First-principles data

When a neutral vacant Zn site (VZn) (site 4 of 4) in MgZn4S4Se (No. 8) (supercell size: 30 atoms) is calculated with DFT-PBEsol (remark: doubtful: the moment doesn't fit the electron count, so bands are partly filled on this k-mesh), the total spin magnetic moment of the cell is 0.853 Bohr magnetons and the maximum spin magnetic moment on a single atom is 0.113 Bohr magnetons.

When a substitutional S impurity at the Br site (SBr) in matlockite-type PbFBr (site fraction 1/8) is calculated with DFT-PBE, the total spin magnetic moment of the cell is 0.999 Bohr magnetons and the maximum spin magnetic moment on a single atom is 0.453 Bohr magnetons.

We ran DFT-PBEsol on neutral H at an interstitial site (H_i) in ReO3-type WO3 (supercell size: 32 atoms) and found that its total spin magnetic moment of the cell is 0.974 Bohr magnetons.

When a neutral Si vacancy in Ge3Si3N8 (R3) (28-atom cell) is calculated with WC, the total spin magnetic moment of the cell is 4 Bohr magnetons and the maximum spin magnetic moment on a single atom is 0.702 Bohr magnetons.

When a neutral K vacancy in K2CaC2O6 (R-3m) (33-atom cell) is calculated with PBE+D4 (remark: doubtful: the moment doesn't fit the electron count, so bands are partly filled on this k-mesh), the total spin magnetic moment of the cell is 0.779 Bohr magnetons and the maximum spin magnetic moment on a single atom is 0.060 Bohr magnetons.

When a substitutional N impurity at the O site (NO) (site 3 of 3) in alpha-CdSO4 (No. 31) (site fraction 1/16) is calculated with DFT-PBEsol, the total spin magnetic moment of the cell is 1 Bohr magnetons and the maximum spin magnetic moment on a single atom is 0.452 Bohr magnetons.

We ran DFT-PBE on a neutral vacant Sc site (VSc) (site 2 of 2) in YSc2InN4 (No. 119) (supercell size: 32 atoms) (remark: doubtful: the moment doesn't fit the electron count, so bands are partly filled on this k-mesh) and found that its total spin magnetic moment of the cell is 1.476 Bohr magnetons and its maximum spin magnetic moment on a single atom is 0.140 Bohr magnetons.

When a substitutional Fe impurity at the Al site (FeAl) in 2H-AlN (1-in-18 doping, with -0.5% equibiaxial strain parallel to (0001)) is calculated with DFT-PBEsol (remark: doubtful), the total spin magnetic moment of the cell is 5.001 Bohr magnetons.

When neutral Te on the Cr site (TeCr) in a sheet of GeCrTe3 (supercell size: 30 atoms) is calculated with DFT-PBE, the total spin magnetic moment of the cell is 14 Bohr magnetons and the maximum spin magnetic moment on a single atom is 2.841 Bohr magnetons.

We ran DFT (LDA) on a neutral vacant Cd site (VCd) in defect chalcopyrite CdGa2Se4 (+3% biaxial strain in the (001) plane, 35-atom supercell) and found that its total spin magnetic moment of the cell is 0.029 Bohr magnetons and its maximum spin magnetic moment on a single atom is 0.005 Bohr magnetons.

When neutral Mg on the Sn site (MgSn) in MgSnN2 (No. 160) (supercell size: 28 atoms) is calculated with RPBE, the total spin magnetic moment of the cell is 2 Bohr magnetons and the maximum spin magnetic moment on a single atom is 0.751 Bohr magnetons.

We ran HSEsol on a substitutional Mn impurity at the Ru site (MnRu) (next to 3 Ge, 6 Ru and 4 Si) in Ru2GeSi (No. 4) (site fraction 1/16) (remark: doubtful) and found that its total spin magnetic moment of the cell is 5 Bohr magnetons and its maximum spin magnetic moment on a single atom is 3.782 Bohr magnetons.

When a substitutional Pd impurity at the Li site (PdLi) in Li2CdMn3O8 (No. 166) (site fraction 1/4) is calculated with PBE+U, the total spin magnetic moment of the cell is 19 Bohr magnetons and the maximum spin magnetic moment on a single atom is 3.224 Bohr magnetons.

We ran DFT-PBEsol on a neutral Na vacancy in K2NaGaP2 (C2/c) (24-atom cell) (remark: doubtful) and found that its total spin magnetic moment of the cell is 0.000 Bohr magnetons and its maximum spin magnetic moment on a single atom is 0.000 Bohr magnetons.

We ran DFT-r2SCAN on Ni substituting for Fe in KFeTe2 (C2/c) (under +3% of biaxial strain in the (010) plane, 1 in 8) and found that its total spin magnetic moment of the cell is 2 Bohr magnetons and its maximum spin magnetic moment on a single atom is 3.332 Bohr magnetons.

We ran DFT (LDA) on a neutral Na vacancy in nitratine (NaNO3) (R-3c) (40-atom cell) and found that its total spin magnetic moment of the cell is 1 Bohr magnetons and its maximum spin magnetic moment on a single atom is 0.055 Bohr magnetons.